formula; symmetry; theory; energy of formation [eV/atom]
Pa2Co6C; Fm-3m; r²SCAN; -0.13
Sr4Ca3Pt2; C2/m; r²SCAN; -0.49
RbKAgH3; No. 11; r²SCAN; -0.14
KPb2LaBr8; No. 10; r²SCAN+rVV10; -1.56